First-principles data

formula	space group	method	result
orthorhombic Ru4Zr3Sc	Pmmm	r2SCAN	electrons per atom (filled shells, Sc 3d) 1.8; band centre from the Fermi level (filled shells, Sc 3d) -2.12 eV; electrons per atom (filled shells, Zr 4d) 2.9; band centre from the Fermi level (filled shells, Zr 4d) -2.66 eV; electrons per atom (filled shells, Ru 4d) 7.4; band centre from the Fermi level (filled shells, Ru 4d) -2.36 eV
monoclinic Ra2NiO6H6	P2_1/c	r²SCAN+U	electrons per atom (filled shells, Ni 3d) 8.2; band centre from the valence band top (filled shells, Ni 3d) -2.19 eV; electrons per atom (filled shells, O 2p) 5.2; band centre from the valence band top (filled shells, O 2p) -2.57 eV; electrons per atom (filled shells, H 1s) 0.3; band centre from the valence band top (filled shells, H 1s) -5.47 eV
tetragonal CrBaC	P4/nmm	r²SCAN+rVV10	electrons per atom (filled shells, Ba 5p) 6.0; band centre from the Fermi level (filled shells, Ba 5p) -14.48 eV; electrons per atom (filled shells, Cr 3d) 5.0; band centre from the Fermi level (filled shells, Cr 3d) -2.55 eV; electrons per atom (filled shells, C 2p) 3.5; band centre from the Fermi level (filled shells, C 2p) -3.60 eV
tetragonal In5Ag2	I4/mmm	r2SCAN	electrons per atom (filled shells, Ag 4d) 9.8; band centre from the Fermi level (filled shells, Ag 4d) -5.16 eV; electrons per atom (filled shells, In 5s) 1.3; band centre from the Fermi level (filled shells, In 5s) -4.69 eV; electrons per atom (filled shells, In 5p) 1.8; band centre from the Fermi level (filled shells, In 5p) -3.64 eV
cubic Sn4Co4Sr3	I-43m	r2SCAN	electrons per atom (filled shells, Co 3d) 7.8; band centre from the Fermi level (filled shells, Co 3d) -2.38 eV; electrons per atom (filled shells, Sn 5s) 1.6; band centre from the Fermi level (filled shells, Sn 5s) -7.67 eV; electrons per atom (filled shells, Sn 5p) 3.5; band centre from the Fermi level (filled shells, Sn 5p) -2.46 eV
monoclinic V2NbBaO8	C2/m	r²SCAN+U	electrons per atom (filled shells, Ba 5p) 5.9; band centre from the Fermi level (filled shells, Ba 5p) -13.46 eV; electrons per atom (filled shells, Nb 4d) 2.6; band centre from the Fermi level (filled shells, Nb 4d) -6.32 eV; electrons per atom (filled shells, V 3d) 3.0; band centre from the Fermi level (filled shells, V 3d) -5.81 eV
AcBr2F	R3m	r²SCAN+rVV10	electrons per atom (filled shells, F 2p) 5.4; band centre from the valence band top (filled shells, F 2p) -4.20 eV
monoclinic In4Ag2Ba3	C2/m	r2SCAN	electrons per atom (filled shells, In 5p) 2.6; band centre from the Fermi level (filled shells, In 5p) -1.59 eV